Computed values

Crystal, Symmetry, Case, Functional, Calculated band gap [eV]
Li2UO4, Cmmm, -, GAM, 1.67
Lu2Se3, R-3, -, DFT-HSE06, 2.65
NaCN, Cc, at 0.5 GPa, DD-r²SCANH, 9.68
FePdNi, C2/m, -, HISS, 0.00